Task: estimate the PBEsol result for TiO$_2$(B).
Answer: minimum nearest-neighbour distance for Ti 1.764 Å